When the reaction O-H* + Mo(NMe2)4 → O-Mo(NMe2)3* + HNMe2 (with further changes of bonds; Mo(NMe2)4 = tetrakis(dimethylamido)molybdenum) on a-Ta$_{2}$O$_{5}$ (4.7 OH/nm²) (lateral cell area 1.27 nm², under 10 Pa of gas) is calculated with transition-state theory on rev-vdW-DF2//r2SCAN+rVV10 (remark: this method missed its lab check on sticking probabilities; a spin crossing wasn't calculated; one patch of a glass that a learned potential made; the path was followed in a higher electronic state; the slab has a lower form; with estimated vibrations), the Arrhenius activation energy of the reaction from the adsorbed state (250 °C) is 0.92 eV, the log10 of the rate constant of the reaction from the adsorbed state in s⁻¹ (250 °C) is 10.3 and the log10 of the reaction probability per collision (250 °C) is -3.1. When the reaction O-H* + Hf(NMe2)4 → O-Hf(NMe2)3* + HNMe2 (Hf(NMe2)4 = tetrakis(dimethylamido)hafnium) at a full inhibitor layer of pivalic acid (bound by tBuCOOH + OH* → C5H9O2* + H2O; 3.3 per nm²), less one molecule per cell, on a-HfO$_{2}$ (6.7 OH/nm²) (lateral cell area 1.19 nm², under 10 Pa of gas) is calculated with transition-state theory on HSE06-D3(BJ)//r2SCAN+rVV10 (remark: not checked against measurements; one patch of a glass that a learned potential made; with estimated vibrations), the Arrhenius activation energy of the reaction from the adsorbed state (250 °C) is 1.08 eV, the log10 of the rate constant of the reaction from the adsorbed state in s⁻¹ (250 °C) is -2.5, the log10 of the reverse rate constant in s⁻¹ (250 °C) is 8.7 and the log10 of the reaction probability per collision (250 °C) is -11.7. When the reaction MoO2Cl2 → MoOCl2* + O* at a full inhibitor layer of thiophene (bound by thiophene → C4H4S*; 2.6 per nm²) on clean (110) surface of molybdenum (lateral cell area 1.54 nm², under 10 Pa of gas) is calculated with transition-state theory on optB88-vdW//r2SCAN+rVV10 (remark: not checked against measurements; with estimated vibrations), the Arrhenius activation energy of the reaction from the adsorbed state (400 °C) is 0.95 eV, the log10 of the rate constant of the reaction from the adsorbed state in s⁻¹ (400 °C) is 6.1, the log10 of the reverse rate constant in s⁻¹ (400 °C) is 12.5 and the log10 of the forward rate per site in s⁻¹, ignoring the reverse reaction (400 °C) is 4.2. When the reaction N-H* + HfCl4 → N-HfCl3* + HCl at a full inhibitor layer of acetic acid (bound by AcOH + NH2* → C2H3O2* + NH3; 4.3 per nm²), less one molecule per cell, on a-Si$_{3}$N$_{4}$ with an areal density of 4.3 per nm² for NH$_{2}$ and 4.3 per nm² for NH (lateral cell area 1.16 nm², under 10 Pa of gas) is calculated with transition-state theory on r2SCAN+rVV10 (remark: not checked against measurements; its edge-sharing tetrahedra may be unusually reactive; one patch of a glass that a learned potential made; the slab has a lower form; with estimated vibrations), the Arrhenius activation energy of the reaction from the adsorbed state (250 °C) is 1.57 eV, the log10 of the prefactor of the reaction from the adsorbed state in s⁻¹ (250 °C) is 13.1, the log10 of the rate constant of the reaction from the adsorbed state in s⁻¹ (250 °C) is -2.0, the log10 of the reverse rate constant in s⁻¹ (250 °C) is 12.4 and the log10 of the reaction probability per collision (250 °C) is 0.0. We ran transition-state theory on optB88-vdW//r2SCAN+rVV10 on the reaction [C4H9O3P]H* + HfI4 → [C4H9O3P]HfI3* + HI at a full inhibitor layer of butylphosphonic acid (bound by BuPO3H2 + OH* → PC4H10O3* + H2O; 3.4 per nm²) on a-SiO$_{2}$ (4.1 OH/nm²) (lateral cell area 1.45 nm², under 10 Pa of gas) (remark: not checked against measurements; one patch of a glass that a learned potential made; the slab has a lower form; with estimated vibrations) and found that its Arrhenius activation energy of the reaction from the adsorbed state (250 °C) is 0.14 eV, its log10 of the rate constant of the reaction from the adsorbed state in s⁻¹ (250 °C) is 11.8 and its log10 of the reaction probability per collision (250 °C) is 0.0. When the reaction Mo(C6H6)2 → C12H11Mo* + H* (by C-H scission) at a full inhibitor layer of acetylacetone (enol) (bound by Hacac → C5H7O2* + ½ H2; 2.7 per nm²), less one molecule per cell, on clean (110) surface of tungsten (lateral cell area 1.48 nm², under 10 Pa of gas) is calculated with transition-state theory on r2SCAN+rVV10 (remark: not checked against measurements; a spectator ligand has slipped on or left its metal; other bonds change too; with estimated vibrations), the Arrhenius activation energy of the reaction from the adsorbed state (250 °C) is 0.48 eV, the log10 of the prefactor of the reaction from the adsorbed state in s⁻¹ (250 °C) is 13.1, the log10 of the rate constant of the reaction from the adsorbed state in s⁻¹ (250 °C) is 8.5 and the log10 of the reverse rate constant in s⁻¹ (250 °C) is 3.6. We ran transition-state theory on r2SCAN+rVV10 on the reaction O-H* + HfCl4 → O-HfCl3* + HCl on TiN(111) terminated by a full O overlayer where the next N plane would sit, with one H per three O (lateral cell area 0.93 nm², under 10 Pa of gas) (remark: this method missed its lab check on sticking probabilities; a higher saddle may lie on the way; includes a surface proton's move; other bonds change too) and found that its Arrhenius activation energy of the reaction from the adsorbed state (250 °C) is 0.20 eV, its log10 of the prefactor of the reaction from the adsorbed state in s⁻¹ (250 °C) is 12.5 and its log10 of the rate constant of the reaction from the adsorbed state in s⁻¹ (250 °C) is 10.6. We ran transition-state theory on r2SCAN+rVV10 on the reaction Ru(EtCp)2 → C14H17Ru* + H* (by C-H scission; Ru(EtCp)2 = bis(ethylcyclopentadienyl)ruthenium) at a full inhibitor layer of 2,2,6,6-tetramethyl-3,5-heptanedione (enol) (bound by Hthd → C11H19O2* + ½ H2; 1.9 per nm²), less one molecule per cell, on clean (0001) surface of ruthenium (lateral cell area 1.57 nm², under 10 Pa of gas) (remark: not checked against measurements; the inhibitors move aside, over an unknown barrier; with estimated vibrations) and found that its Arrhenius activation energy of the reaction from the adsorbed state (250 °C) is 0.85 eV, its log10 of the prefactor of the reaction from the adsorbed state in s⁻¹ (250 °C) is 13.1, its log10 of the rate constant of the reaction from the adsorbed state in s⁻¹ (250 °C) is 4.9, its log10 of the reverse rate constant in s⁻¹ (250 °C) is 6.3 and its log10 of the reaction probability per collision (250 °C) is 0.0. We ran transition-state theory on ωB97M-V//r2SCAN+rVV10 on the reaction Mo(MeCp)(CO)2(NO) → Mo(MeCp)(CO)(NO)* + CO (Mo(MeCp)(CO)2(NO) = dicarbonyl(methylcyclopentadienyl)(nitrosyl)molybdenum) on a-Al$_{2}$O$_{3}$ (7.2 OH/nm²) (lateral cell area 1.11 nm², under 10 Pa of gas) (remark: r2SCAN+rVV10 missed its lab check on sticking probabilities; one patch of a glass that a learned potential made; the slab has a lower form) and found that its Arrhenius activation energy of the reaction from the adsorbed state (250 °C) is 1.06 eV, its log10 of the rate constant of the reaction from the adsorbed state in s⁻¹ (250 °C) is 1.7, its log10 of the reverse rate constant in s⁻¹ (250 °C) is 4.6 and its log10 of the reaction probability per collision (250 °C) is -5.6. We ran transition-state theory on optB88-vdW//r2SCAN+rVV10 on the reaction O-H* + Ru(EtCp)2 → O-Ru(EtCp)* + EtCpH (Ru(EtCp)2 = bis(ethylcyclopentadienyl)ruthenium) at a full inhibitor layer of pyridine (bound by pyridine + H* → C5H6N*; 1.4 per nm²) on amorphous TiO2 with 4.1 OH per nm² (1.46 nm² cell, gas at 10 Pa) (remark: not checked against measurements; one patch of a glass that a learned potential made; the reference layer relaxed to a lower form; with estimated vibrations) and found that its Arrhenius activation energy of the reaction from the adsorbed state (250 °C) is 2.15 eV, its log10 of the rate constant of the reaction from the adsorbed state in s⁻¹ (250 °C) is -8.0, its log10 of the reverse rate constant in s⁻¹ (250 °C) is 6.0, its Arrhenius activation energy of desorption of the gaseous product (250 °C) is 0.96 eV, its log10 of the rate constant of desorption of the gaseous product in s⁻¹ (250 °C) is 9.0 and its log10 of the reaction probability per collision (250 °C) is -15.9. When the reaction Ru(EtCp)2 → C14H17Ru* + H* (by C-H scission; Ru(EtCp)2 = bis(ethylcyclopentadienyl)ruthenium) at a full inhibitor layer of 1,3-dimethylimidazol-2-ylidene (bound by IMe → C5H7N2* + ½ H2; 3.4 per nm²) on bare Cu(111) (1.48 nm² cell, gas at 10 Pa) is calculated with transition-state theory on optB88-vdW//r2SCAN+rVV10 (remark: not checked against measurements; an unconfirmed saddle; the inhibitors move aside, over an unknown barrier; with estimated vibrations), the Arrhenius activation energy of the reaction from the adsorbed state (250 °C) is 2.49 eV, the log10 of the rate constant of the reaction from the adsorbed state in s⁻¹ (250 °C) is -10.1, the log10 of the reverse rate constant in s⁻¹ (250 °C) is 9.5 and the log10 of the reaction probability per collision (250 °C) is -21.1. When the reaction [C4H11O3P]* + Ru(tmm)(CO)3 → [C4H11O3P]Ru(tmm)(CO)2* + CO (Ru(tmm)(CO)3 = tricarbonyl(trimethylenemethane)ruthenium) at a full inhibitor layer of butylphosphonic acid (bound by BuPO3H2 + OH* → PC4H10O3* + H2O; 4.5 per nm²) on hydroxylated monoclinic ZrO2(-111), with 4.5 bridging OH per nm² (1.33 nm² cell, gas at 10 Pa) is calculated with transition-state theory on rev-vdW-DF2//r2SCAN+rVV10 (remark: not checked against measurements; an unconfirmed saddle; the reference layer relaxed to a lower form; with estimated vibrations), the Arrhenius activation energy of the reaction from the adsorbed state (250 °C) is 2.20 eV, the log10 of the rate constant of the reaction from the adsorbed state in s⁻¹ (250 °C) is -8.0, the log10 of the reverse rate constant in s⁻¹ (250 °C) is 10.3 and the log10 of the reaction probability per collision (250 °C) is -23.9.